Q: What does rVV10 give for a sheet of Zr2VS4Te2 (space group Cm) (2 layers)?
A: The cleavage energy is 0.35 J/m².

Task: estimate the rVV10 result for an isolated sheet of Cr₂Ta₂O₁₁ (space group R3̄m, #166) (2 monolayers).
Answer: cleavage energy 0.39 J/m²